Simulation summary

We ran perturbation theory (r2SCAN) on InS (indium(II) sulfide) in P6_3/mmc and found that its ε∞ used in AMSET is 6.2. We ran r2SCAN meta-GGA on La2Sr2O5 in Cmce and found that its phonon thermal conductivity κph in the direction where it is highest, from the Boltzmann equation with r2SCAN at 300 K is 2.30 W/(m·K), its isotropic average of the lattice thermal conductivity tensor at 300 K without isotopic disorder (phonon Boltzmann equation, r2SCAN meta-GGA) is 2.15 W/(m·K), its fractional four-phonon contribution to the inverse lifetime of heat-carrying phonons at 300 K from Boltzmann transport theory at the r2SCAN level is 10.7 %, its MFP below which phonons contribute 50% of κ_lat at 300 K (r²SCAN, BTE) is 10.3 nm, its lattice contribution to the thermal conductivity along a at 300 K (Boltzmann transport, r2SCAN functional) is 2.28 W/(m·K) and its lattice thermal conductivity along the b axis at 300 K (BTE, r2SCAN) is 1.88 W/(m·K). When GeSiS3 in C2/m is calculated with r2SCAN+rVV10, the net magnetization is 0.00 Bohr magnetons per atom. We ran r2SCAN+U on WGaSr3O7 in I4mm and found that its modulus of rigidity (G) is 70 GPa and its modulus of elasticity is 179 GPa. We ran HSE06 hybrid DFT on wurtzite-derived zinc silicon nitride and found that its HSE06 conduction-band complexity factor is 1, its minimum eigenvalue of the electron effective mass tensor at the HSE06 level is 0.34 m_e, its me* (HSE06, heaviest direction) is 0.39 m_e, its smallest HSE06-calculated vertical energy difference between the electron band and the next band near the CB edge is 1.86 eV, its assured electron Fermi-surface complexity factor Nv*K* at the HSE06 level is 1 and its assured electron density-of-states effective mass (HSE06) is 0.35 m_e. When the (100) SnCu2Tl2Te4 surface in Fmm2 is calculated with r2SCAN meta-GGA (remark: perhaps lowered by a distortion), the surface energy per unit area is 0.17 J/m2. When pyrochlore neodymium hafnium oxide is calculated with r2SCAN meta-GGA, the B0 is 181 GPa. We ran r2SCANh on K3NbO(AsO4)2 in Pnma and found that its calculated band-gap energy is 4.78 eV.